Calculated properties

[MEAM (force field)] fluorite-type Al2Pt, +1.12% shear strain between [001] and [110]: lowest optical phonon frequency at Γ (imaginary shown as negative) = 336.3 cm^-1
[r2SCAN] Ag2HgSe4Si (space group I-42m, #121), +6.75% shear strain between [110] and [001]: lowest optical phonon frequency at Γ (imaginary shown as negative) = 13.69 cm^-1
[r2SCAN+D3(BJ)] Sn3S2Se4 (space group Cm): lowest optical phonon frequency at Γ (imaginary shown as negative) = 53.95 cm^-1
[WC] Pd3Zn (space group Pm-3m), -0.75% biaxial strain in the (001) plane: lowest optical phonon frequency at Γ (imaginary shown as negative) = 133.6 cm^-1
[HSE06+D3(BJ)] N9Sb (space group R-3, #148), at 4 GPa: lowest optical phonon frequency at Γ (imaginary shown as negative) = 82.42 cm^-1
[PET-OMat-S (machine-learned potential)] spinel ZnGa2O4 (space group Fd-3m): lowest optical phonon frequency at Γ (imaginary shown as negative) = 123.1 cm^-1
[r2SCAN] Al5CoLa (space group P4/mmm, #123), at 3 GPa: lowest optical phonon frequency at Γ (imaginary shown as negative) = 147.7 cm^-1
[PBEsol] As3BeCdSbSn2 (space group Cm, #8), -3.6% biaxial strain in the (001) plane: lowest optical phonon frequency at Γ (imaginary shown as negative) = 45.80 cm^-1